{"formula": "a Si dangling bond (backed by two Si and one O) with added Cl near the interface of SiO2 on Si(001)", "case": "1.3 Å into the Si from interface 1", "xc": "HSE", "remark": "one site in one model; the site was built around H, so may be tight; a lower structure may be missing; not checked against measurements", "binding energy Eb referenced to an isolated Cl atom, positive for a bound state, with the defect charge unchanged at 0 [eV]": 4.27, "E_bind (isolated Cl atom reference, EF = E_VBM(Si), > 0 if bound) [eV]": 3.99, "BE relative to gas-phase atomic Cl (EF = (EC + EV)/2 of Si, positive = favorable binding) [eV]": 4.27, "binding energy relative to an isolated Cl atom with the Fermi level at the Si conduction band minimum (positive = bound) [eV]": 4.27}
{"formula": "near-interface Ga dangling bond (three N neighbours) with an extra Cl, Si3N4 on polar-face Al0.25Ga0.75N", "case": "interface 1: metal-face Al0.25Ga0.75N(0001)/Si3N4, 0.6 Å into Al0.25Ga0.75N", "xc": "HSE", "remark": "one site in one model; the site was built around H, so may be tight; a lower structure may be missing; the passivant also bonds to other atoms; not checked against measurements", "binding energy Eb referenced to an isolated Cl atom, positive for a bound state, with the defect charge unchanged at 0 [eV]": 3.46, "Cl removal energy referenced to the free atom at EF = (Ec + Ev)/2 of Al0.25Ga0.75N (positive if bound) [eV]": 2.43}